Calculated properties

formula  symmetry  system  experimental value  method  remark  bulk elastic modulus [GPa]
TiMoV2N4  #187  in the unit cell of V2MoCrN4  -  MACE-MPA-0 (machine-learned potential)  -  425
CuAuCs2Te2  #12  -  -  PET-OMat-S+D3(BJ) (machine-learned potential)  -  11
Hf3Cu2Si4  #12  -  -  PET-OMat-S (machine-learned potential)  -  148
CuPdTi4  #65  -  -  PET-OMat-S (machine-learned potential)  -  124
In2LaO4  #63  -  -  r2SCAN  -  137
GaCo3Mn5Nb3  #156  -  -  PBEsol  -  256
AlPt12Fe3  #123  -  -  PET-OMat-S (machine-learned potential)  not the ground state  207
AlTi7N2  #225  -  -  PBEsol  -  174
SnCd4Se5  #166  -  -  PET-OMat-S (machine-learned potential)  -  56
SnAg2Ni5  #139  -  -  PBEsol  -  174
Nb2LiNaS4  #164  -  -  r2SCAN  -  85
Pt3AgZn2  P4/mmm  -  -  PET-OMAD-S (machine-learned potential)  -  181
Zn2Au2Sr  #129  -  -  PBEsol  -  75
CaRh5  P6/mmm  -  -  PET-OMat-S (machine-learned potential)  -  154
ScAgTe2  P3m1  -  -  MACE-MPA-0 (machine-learned potential)  -  42
Rb2Cs4SbP  #187  in the unit cell of Cs4K2SbP  -  PBEsol  -  14
Cd3Hg3SSe5  #156  -  -  PBEsol  -  53
Au2Cs4PSb  #38  -  -  PET-OMat-S+D3(BJ) (machine-learned potential)  -  15
RuCr3V2  #166  -  -  MACE-MPA-0 (machine-learned potential)  -  189
Co2Pt5Zr  #139  -  -  EAM (force field)  -  201
AlAgMgSe3  #8  -  -  PBEsol  -  55
NbNi2Ge2  #139  -  -  PET-OMat-S (machine-learned potential)  -  170
RbLiPtF6  P312  -  -  r2SCAN  -  29
NbSbO5  #129  -  -  PBEsol  -  104
NiCaOS  #36  -  -  MACE-MPA-0 (machine-learned potential)  -  62
A15 Fe  Pm-3n  -  Fe (α, Im-3m): bulk modulus 168 GPa (300 K)  EAM (force field)  -  135
Ta2NdNaO6  #225  -  -  MACE-MPA-0 (machine-learned potential)  -  204
Al3Co3Nb2TaLi3  #9  -  -  SevenNet-0 (machine-learned potential)  -  138
Sc2MgGe2  #127  -  -  PET-MAD-S 1.6 (machine-learned potential)  -  82
CdH2  Pbcn  -  -  PBEsol  -  58
CuMg2  #225  -  -  CHGNet 0.3.0 (machine-learned potential)  -  41
W7Hf2  #164  -  -  PET-OMat-S (machine-learned potential)  -  235